Calculated properties

Pb$_{2}$NaLiCl$_{6}$ (space group R3), R3 order with 12% unlike pairs by r2SCAN => energy relative to the R3 order with 100% unlike pairs 32.95 meV/atom
Ta$_{2}$LiNaO$_{6}$ (space group R3), R3 order with 46% unlike pairs by PBEsol (remark: doubtful: two programs disagree under PBEsol) => energy relative to the R3 order with 100% unlike pairs 23.95 meV/atom